{"compound": "orthorhombic AgPdF5", "space_group": "Immm", "method": "r2SCAN", "L*": 67, "CIELAB red-green coordinate a*": -2, "b* value": -1, "C* (CIELAB color)": 2}
{"compound": "cubic DyTl3", "space_group": "Pm-3m", "method": "r2SCAN", "L*": 88, "CIELAB red-green coordinate a*": 0.00, "b* value": 6, "C* (CIELAB color)": 6}
{"compound": "rhombohedral Nb3Mo3AlSn", "space_group": "R3", "method": "r2SCAN", "L*": 80, "CIELAB red-green coordinate a*": 1, "b* value": -2, "C* (CIELAB color)": 2}
{"compound": "monoclinic Sc2Pt2GaGe3", "space_group": "Cm", "method": "r2SCAN", "L*": 78, "CIELAB red-green coordinate a*": -1, "b* value": 2, "C* (CIELAB color)": 2}
{"compound": "rhombohedral UAs", "space_group": "R-3m", "method": "r2SCAN", "L*": 64, "CIELAB red-green coordinate a*": 2, "b* value": -2, "C* (CIELAB color)": 2}
{"compound": "La2PdZn3", "space_group": "Fmmm", "method": "r2SCAN", "L*": 83, "CIELAB red-green coordinate a*": -1, "b* value": 14, "C* (CIELAB color)": 15}
{"compound": "WMnRh2", "space_group": "P4/mmm", "method": "r2SCAN", "L*": 84, "CIELAB red-green coordinate a*": -1, "b* value": 1, "C* (CIELAB color)": 1}
{"compound": "Co3PtAl4", "space_group": "P4/mmm", "method": "r2SCAN", "L*": 72, "CIELAB red-green coordinate a*": -1, "b* value": 5, "C* (CIELAB color)": 5}
{"compound": "L12 TiZn3", "method": "r2SCAN", "L*": 71, "CIELAB red-green coordinate a*": 7, "b* value": 8, "C* (CIELAB color)": 11}
{"compound": "BaSrPdAl", "space_group": "R3m", "method": "r2SCAN+rVV10", "L*": 82, "CIELAB red-green coordinate a*": -1, "b* value": 7, "C* (CIELAB color)": 7}
{"compound": "orthorhombic MgAu2Al3", "space_group": "Pmc21", "method": "r2SCAN", "L*": 84, "CIELAB red-green coordinate a*": 1, "b* value": -2, "C* (CIELAB color)": 2}
{"compound": "Zr2Si2SeS", "space_group": "P4mm", "method": "r2SCAN", "L*": 72, "CIELAB red-green coordinate a*": -2, "b* value": 1, "C* (CIELAB color)": 3}
{"compound": "CaRh3Sn2", "space_group": "P6mm", "method": "r2SCAN", "L*": 79, "CIELAB red-green coordinate a*": 6, "b* value": 7, "C* (CIELAB color)": 9}
{"compound": "Ti3MoCo2", "space_group": "P4/mmm", "method": "r2SCAN", "L*": 79, "CIELAB red-green coordinate a*": 1, "b* value": -1, "C* (CIELAB color)": 1}
{"compound": "orthorhombic RuAuAl2", "space_group": "Cmmm", "method": "r2SCAN", "L*": 72, "CIELAB red-green coordinate a*": 9, "b* value": 9, "C* (CIELAB color)": 12}
{"compound": "monoclinic ZrTi5C3", "space_group": "C2/m", "method": "r2SCAN", "L*": 72, "CIELAB red-green coordinate a*": -2, "b* value": 0.00, "C* (CIELAB color)": 2}
{"compound": "rhombohedral CuTi4S8", "space_group": "R-3m", "method": "r2SCAN", "L*": 67, "CIELAB red-green coordinate a*": -2, "b* value": 8, "C* (CIELAB color)": 8}
{"compound": "tetragonal Ba2AuAl7", "space_group": "P4mm", "method": "r2SCAN", "L*": 81, "CIELAB red-green coordinate a*": -1, "b* value": 1, "C* (CIELAB color)": 1}
{"compound": "orthorhombic AgGeS2", "space_group": "Pmn21", "method": "r2SCAN", "L*": 60, "CIELAB red-green coordinate a*": 3, "b* value": 4, "C* (CIELAB color)": 5}
{"compound": "tetragonal YRh2Sn", "space_group": "P4/mmm", "method": "r2SCAN", "L*": 79, "CIELAB red-green coordinate a*": -2, "b* value": 14, "C* (CIELAB color)": 14}
{"compound": "orthorhombic Sr2Pt8Ge", "space_group": "Amm2", "method": "r2SCAN", "L*": 82, "CIELAB red-green coordinate a*": 0.00, "b* value": 4, "C* (CIELAB color)": 4}
{"compound": "Sr2GaBiSb", "space_group": "Pmmn", "method": "r2SCAN+rVV10", "L*": 69, "CIELAB red-green coordinate a*": 2, "b* value": 4, "C* (CIELAB color)": 5}
{"compound": "monoclinic Ca3Zn3Si", "space_group": "C2/m", "method": "r2SCAN", "L*": 75, "CIELAB red-green coordinate a*": 4, "b* value": 0.00, "C* (CIELAB color)": 4}
{"compound": "rhombohedral Ti3IrS8", "space_group": "R-3m", "method": "r2SCAN+rVV10", "L*": 66, "CIELAB red-green coordinate a*": -6, "b* value": 6, "C* (CIELAB color)": 9}
{"compound": "ScMgNiIr", "space_group": "F-43m", "method": "r2SCAN", "L*": 77, "CIELAB red-green coordinate a*": 6, "b* value": 14, "C* (CIELAB color)": 15}
{"compound": "orthorhombic LaTi4N6", "space_group": "Cmcm", "method": "r2SCAN", "L*": 66, "CIELAB red-green coordinate a*": -3, "b* value": -6, "C* (CIELAB color)": 7}
{"compound": "LaAg4Al2", "space_group": "I4/mmm", "method": "r2SCAN", "L*": 81, "CIELAB red-green coordinate a*": -3, "b* value": 3, "C* (CIELAB color)": 4}
{"compound": "orthorhombic Ca3Ni2P3", "space_group": "Cmcm", "method": "r2SCAN", "L*": 68, "CIELAB red-green coordinate a*": 3, "b* value": -2, "C* (CIELAB color)": 3}
{"compound": "hexagonal Ba5Ga2Al3Sn", "space_group": "P-6m2", "method": "r2SCAN", "L*": 76, "CIELAB red-green coordinate a*": 1, "b* value": 3, "C* (CIELAB color)": 4}
{"compound": "orthorhombic LaAg3Ga2", "space_group": "Cmmm", "method": "r2SCAN", "L*": 81, "CIELAB red-green coordinate a*": -2, "b* value": 6, "C* (CIELAB color)": 6}
{"compound": "α-U2N3", "method": "r2SCAN", "L*": 60, "CIELAB red-green coordinate a*": 0.00, "b* value": -7, "C* (CIELAB color)": 7}
{"compound": "orthorhombic CaNi5In7", "space_group": "Imm2", "method": "r2SCAN", "L*": 76, "CIELAB red-green coordinate a*": 1, "b* value": -1, "C* (CIELAB color)": 2}